Simulation summary

Compound & Space group & Case & Method & Remark & Result & experimental value \\
\hline
ordered Ca2NCl0.5I0.5 & R-3m, No. 166 & - & PET-OMAD-S (machine-learned potential) & - & volume 20.2 Å³/atom & - \\
FeCuCl3Br & P1, No. 1 & neutral Cl vacancy (V(Cl)) (site 3 of 3), relative to the pure elements, supercell of 24 atoms & MACE-MPA-0 (machine-learned potential) & - & formation energy 1.81 eV & - \\
ordered Hf0.125Zr0.875N & C2/m, No. 12 & substitutional C impurity at the N site (C(N)) (site 4 of 4), substituted fraction x = 1/24 & r2SCAN+SOC & doubtful: it includes the strain energy of another functional's geometry & substitution energy 1.19 eV & - \\
SrGeF & R-3m, No. 166 & - & PET-MAD-S 1.6 (machine-learned potential) & - & elastic constant C44 39.72 GPa; Poisson's ratio (Hill average) 0.247; longitudinal speed of sound in a polycrystal 4.773 km/s; transverse speed of sound in a polycrystal 2.765 km/s; elastic Debye temperature 332.4 K & - \\
TiAg2Li2S4 & I-42m, No. 121 & substitutional vanadium impurity at the Ti site, substituted fraction x = 1/4 & HSE & - & lattice constant a 5.957 Å; lattice constant c 10.78 Å; mean distance from the doped site to its 4 nearest neighbours 2.243 Å; change in volume per atom -0.544 % & - \\
Al8Mn5 & R3m, No. 160 & substitutional Ge impurity at the Al site (Ge(Al)) (next to 9 Al and 3 Mn), substituted fraction x = 1/16 & r²SCAN & doubtful & density of states within about 0.4 eV of the Fermi level 0.530 states/eV per atom; spin polarisation near the Fermi level -21.94 %; net spin moment of the cell 15.09 μB; largest spin moment on one atom 2.482 μB & - \\
Sr3GeO & Pnma & (001) surface, 10.6 Å film & r²SCAN & - & calculated band gap 0.21 eV & - \\
chalcopyrite ZnSiAs2 & - & - & SCAN & - & calculated widest gap near the Fermi level 1.357 eV; calculated gap between filled and empty levels 1.357 eV & band gap 1.7 eV (chalcopyrite, 300 K, direct) \\